Computed values

N-site S paired with N-site C (S_N–C_N) in w-AlN (charge +1, spin 1/2, about Cs symmetry, nucleus: Al with 3 N at 1.87 to 1.89 Å and 1 C at 2.03 Å, 2.03 Å from the atom with the most spin) was studied in HSE (remark: the isotropic part lacks core polarization), where its smallest-magnitude principal component of A(²⁷Al) equals 30.2 MHz, its principal ²⁷Al hyperfine coupling of second-largest magnitude equals 30.9 MHz and its largest-magnitude principal value of the ²⁷Al hyperfine tensor equals 76.9 MHz. Zr on Al's site next to Zr on Al's site in α-Al2O3 [R-3c] (charge -1, spin 1/2, about Ci symmetry, nucleus: Al with 6 O at 1.82 to 1.99 Å, 3.24 Å from the atom with the most spin, mean of 2 alike) was studied in HSE (remark: the isotropic part lacks core polarization), where its smallest-magnitude principal component of A(²⁷Al) equals 20.5 MHz, its principal ²⁷Al hyperfine coupling of second-largest magnitude equals 20.7 MHz and its largest-magnitude principal value of the ²⁷Al hyperfine tensor equals 21.9 MHz.